DFT results

We ran r2SCAN meta-GGA on Cd substituting for Mg (next to 4 Au, 4 Ir and 6 Mg) in Mg3IrAu2 [P4/mmm] (1 in 12) and found that its electronic density of states near the Fermi level (within about 0.4 eV) is 0.280 states/eV per atom.